r²SCAN gives a Ga atom (neighbours O at 1.86, 1.91, 2.02 and 2.05 Å; H at 1.72 Å; nearest metal Zn at 2.63 Å; 1.72 Å from the defect) at an O vacancy holding one H (charge +1; as H on metal; the missing O was bonded to 1 Ga and 3 Zn; nearest metals Ga at 1.9 Å, Zn at 2.1 Å, Zn at 2.7 Å, Zn at 3.3 Å and Zn at 3.4 Å) in a-InGaZnO4 at a low density of 5.53 g/cm³ (remark: not checked against measurements; a learned potential made the glass; without the cell's charged background, about 0.2 eV higher per unit of positive charge; with the core hole its sign may differ) an initial-state Ga 1s binding-energy shift (relative to its element's mean in the defect-free film) of 0.48 eV and an initial-state Ga 1s binding-energy shift (relative to the same atom without the defect) of 0.32 eV.

r²SCAN predicts that a Ga atom (with a share of the trapped electrons; neighbours O at 1.88, 1.96 and 1.99 Å; nearest metal Ga at 2.41 Å; 1.9 Å from the defect) at an O vacancy holding one H (charge -1; as H on metal; the missing O was bonded to 3 Ga; nearest metals Ga at 1.7 Å, Ga at 1.9 Å, Ga at 2.3 Å, Ga at 3.4 Å and Ga at 3.6 Å) in Ga2O3 in the amorphous state (remark: not checked against measurements; a learned potential made the glass; metals trap two of the electrons, and in HSE06 such forms are almost never as stable as charge +1; without the cell's charged background, about 0.2 eV higher per unit of positive charge; with the core hole its sign may differ) has an initial-state Ga 1s binding-energy shift (relative to its element's mean in the defect-free film) of -0.11 eV and an initial-state Ga 1s binding-energy shift (relative to the same atom without the defect) of -0.46 eV.

r²SCAN gives a Ga atom (bonded to 4 O; 2.87 Å from the defect) at an O vacancy (charge +2; the missing O was bonded to 2 In and 1 Ga; nearest metals In at 2.2 Å, Ga at 2.9 Å, Zn at 3.2 Å, In at 3.4 Å and Ga at 3.8 Å) in a-In–Ga–Zn–O with cation ratio In:Ga:Zn = 2:1:1 (remark: not checked against measurements; a learned potential made the glass; without the cell's charged background, about 0.2 eV higher per unit of positive charge; with the core hole its sign may differ) an initial-state Ga 1s binding-energy shift (relative to its element's mean in the defect-free film) of -0.11 eV and an initial-state Ga 1s binding-energy shift (relative to the same atom without the defect) of 0.05 eV.

r²SCAN predicts that a Ga atom (bonded to 4 O; 3.78 Å from the defect) at an O vacancy (charge +2; the missing O was bonded to 3 Ga; nearest metals Ga at 2.0 Å, Ga at 2.2 Å, Ga at 2.4 Å, Zn at 3.1 Å and Ga at 3.1 Å) in amorphous oxide of Ga and Zn in the atomic ratio 2:1 (remark: not checked against measurements; a learned potential made the glass; without the cell's charged background, about 0.2 eV higher per unit of positive charge; with the core hole its sign may differ) has an initial-state Ga 1s binding-energy shift (relative to its element's mean in the defect-free film) of 0.09 eV and an initial-state Ga 1s binding-energy shift (relative to the same atom without the defect) of 0.01 eV.

r²SCAN gives a Ga atom (bonded to 4 O; 2.42 Å from the defect) at an O vacancy holding two H (charge +2; as one H on metal and a hydroxyl; the missing O was bonded to 1 In and 2 Ga; nearest metals Ga at 1.8 Å, Ga at 1.9 Å, In at 2.4 Å, Ga at 3.4 Å and In at 3.8 Å) in amorphous oxide of In and Ga in the atomic ratio 1:1 (remark: not checked against measurements; a learned potential made the glass; without the cell's charged background, about 0.2 eV higher per unit of positive charge; with the core hole its sign may differ) an initial-state Ga 1s binding-energy shift (relative to its element's mean in the defect-free film) of 0.49 eV and an initial-state Ga 1s binding-energy shift (relative to the same atom without the defect) of 0.43 eV.

r²SCAN gives a Ga atom (bonded to 4 O; 3.26 Å from the defect) at an O vacancy holding one H (charge +1; as H on metal; the missing O was bonded to 3 Ga; nearest metals Ga at 1.8 Å, Ga at 2.0 Å, Ga at 2.1 Å, Ga at 2.8 Å and Ga at 3.4 Å) in a-In–Ga–Zn–O with cation ratio In:Ga:Zn = 1:4:1 (remark: not checked against measurements; a learned potential made the glass; without the cell's charged background, about 0.2 eV higher per unit of positive charge; with the core hole its sign may differ) an initial-state Ga 1s binding-energy shift (relative to its element's mean in the defect-free film) of 0.12 eV and an initial-state Ga 1s binding-energy shift (relative to the same atom without the defect) of -0.26 eV.

r²SCAN gives a Ga atom (neighbours O at 1.86, 1.87, 1.93, 1.98 and 2.05 Å; nearest metal In at 3.00 Å) in amorphous In-Ga-Zn oxide (In:Ga:Zn = 3:1:1) (defect-free, quenched sample 2) (remark: not checked against measurements; a learned potential made the glass) an initial-state Ga 1s binding-energy shift (relative to its element's mean in the defect-free film) of -0.26 eV.

r²SCAN gives a Ga atom (bonded to 4 O; 3.43 Å from the defect) at interstitial H (charge -1; as a hydroxyl; nearest metals Ga at 2.7 Å, In at 2.7 Å, In at 2.8 Å, In at 2.9 Å and In at 3.1 Å) in a-In–Ga–Zn–O with cation ratio In:Ga:Zn = 2:2:1 (remark: not checked against measurements; a learned potential made the glass; metals trap two of the electrons, and in HSE06 such forms are almost never as stable as charge +1; without the cell's charged background, about 0.2 eV higher per unit of positive charge; with the core hole its sign may differ) an initial-state Ga 1s binding-energy shift (relative to its element's mean in the defect-free film) of -0.25 eV and an initial-state Ga 1s binding-energy shift (relative to the same atom without the defect) of -0.02 eV.

r²SCAN predicts that a Ga atom (bonded to 4 O; 3.49 Å from the defect) at an O vacancy (charge +2; the missing O was bonded to 1 Ga and 2 Zn; nearest metals Zn at 2.4 Å, Zn at 2.5 Å, Ga at 2.7 Å, In at 2.9 Å and Ga at 3.4 Å) in a-In–Ga–Zn–O with cation ratio In:Ga:Zn = 5:1:3 (remark: not checked against measurements; a learned potential made the glass; without the cell's charged background, about 0.2 eV higher per unit of positive charge; with the core hole its sign may differ) has an initial-state Ga 1s binding-energy shift (relative to its element's mean in the defect-free film) of 0.17 eV and an initial-state Ga 1s binding-energy shift (relative to the same atom without the defect) of 0.36 eV.

r²SCAN gives a Ga atom (bonded to 4 O and 1 H; to 4 O without the defect; 2.04 Å from the defect) at interstitial H (charge -1; as H on metal; nearest metals Ga at 1.5 Å, Ga at 2.0 Å, Ga at 3.2 Å, Zn at 3.3 Å and Ga at 3.6 Å) in amorphous oxide of Ga and Zn in the atomic ratio 5:1 (remark: not checked against measurements; a learned potential made the glass; usually not the lowest form at this charge; includes a lasting rearrangement of the glass; without the cell's charged background, about 0.2 eV higher per unit of positive charge; with the core hole its sign may differ) an initial-state Ga 1s binding-energy shift (relative to its element's mean in the defect-free film) of -0.01 eV and an initial-state Ga 1s binding-energy shift (relative to the same atom without the defect) of 0.00 eV.